DFT results

formula & space group & case & theory & remark & result & observed \\
\hline
ordered Sn$_{0.5}$Ge$_{0.5}$S$_{0.5}$Se$_{1.5}$ & - & two-dimensional crystal & PBEsol+D3 & doubtful & electron affinity (EA) 5.3 eV & - \\
Na$_{2}$TiO$_{3}$ & C2/c & - & MACE-MPA-0 (machine-learned potential) & - & formation enthalpy -2.5 eV atom⁻¹ & Na2TiO3 (phase not stated): formation enthalpy -1591.2 kJ/mol, or -2.7486 eV/atom (298 K) \\